First-principles data

Compound	Case	Method	Remark	⁹¹Zr anisotropic hyperfine coupling constant b (A∥ = a + 2b) [MHz]
baddeleyite (O2Zr)	N_O defect, charge +2, spin 1/2, on the O site with 3 Zr at a mean 2.09 Å, about C1 symmetry, nucleus: Zr with 7 O at 2.07 to 2.30 Å, 3.13 Å from the atom with the most spin	PBEsol on HSE06 geometries	the isotropic part lacks core polarization	-2.28